DFT results

clean TiN(100), reaction Ru(EtCp)(NC4H4) → Ru(NC4H4)* + EtCp* (Ru(EtCp)(NC4H4) = (ethylcyclopentadienyl)(pyrrolyl)ruthenium), slab cell with a surface area of 1.16 nm²
functional: rev-vdW-DF2//r2SCAN+rVV10
remark: r2SCAN+rVV10 missed its lab check on barriers; crowded by its periodic images
transition-state energy referenced to the reactants at infinite separation: 0.23 eV
largest barrier from a minimum on the path itself: 2.54 eV

amorphous HfO2 with 6.7 OH per nm², reaction O-H* + Mo(cht)(CO)3 → O-Mo(CO)3(cht·H)* (Mo(cht)(CO)3 = tricarbonyl(cycloheptatriene)molybdenum), 1.19 nm² cell, gas at 10 Pa
functional: transition-state theory on ωB97M-V//r2SCAN+rVV10
remark: r2SCAN+rVV10 missed its lab check on sticking probabilities; a higher saddle may lie on the way; a lower path may exist; one patch of a glass that a learned potential made; with estimated vibrations
log10(k/s⁻¹) from the adsorbed state at 250 °C: -6.3

bare (110) face of tungsten, reaction MoCl5 → MoCl4* + Cl* at a full inhibitor layer of aniline (bound by aniline → C6H6N* + ½ H2; 2.7 per nm²), slab cell with a surface area of 1.48 nm²
functional: optB88-vdW//r2SCAN+rVV10
remark: not checked against measurements; its electronic state is in doubt; other bonds change too; the inhibitors move aside, over an unknown barrier
E(adsorbed products) − E(separated reactants): -3.71 eV